crystal & symmetry & case & functional & result & experiment \\
\hline
IrCo2Si6 & P-3m1 & - & SevenNet-0 (machine-learned potential) & lowest optical phonon frequency at Γ (imaginary shown as negative) 26.03 1/cm & - \\
Zn2NBr & - & free-standing 2D crystal, -2% in-plane biaxial strain & PBE & lowest optical phonon frequency at Γ (imaginary shown as negative) 65.29 1/cm & - \\
InGaTe2 & P-6m2, no. 187 & - & PET-OMat-S+D3(BJ) (machine-learned potential) & lowest optical phonon frequency at Γ (imaginary shown as negative) 20.86 1/cm & - \\
TaW5N6 & C2/m, no. 12 & - & MACE-MPA-0 (machine-learned potential) & lowest optical phonon frequency at Γ (imaginary shown as negative) 92.58 1/cm & - \\
Zn5HgTe6 & P3m1, no. 156 & - & PET-OMat-S (machine-learned potential) & lowest optical phonon frequency at Γ (imaginary shown as negative) 19.93 1/cm & - \\
α-gallium nitride & - & under uniaxial strain of +1% in the [1-100] direction & PBE & lowest optical phonon frequency at Γ (imaginary shown as negative) 137.2 1/cm; mean high-frequency relative permittivity 6.039; zero-frequency electronic refractive index (directional average) 2.457 & unstrained GaN (P63mc): electronic permittivity = 5.35; unstrained GaN (wurtzite, P63mc): refractive index = 2.5 (298 K, near band gap energy) \\
PbHgSe2 & P3m1 & - & PET-OMat-S+D3(BJ) (machine-learned potential) & lowest optical phonon frequency at Γ (imaginary shown as negative) 13.90 1/cm & - \\
Hg5Se2Te3 & I-4m2 & - & Stillinger-Weber (force field) & lowest optical phonon frequency at Γ (imaginary shown as negative) 30.69 1/cm & - \\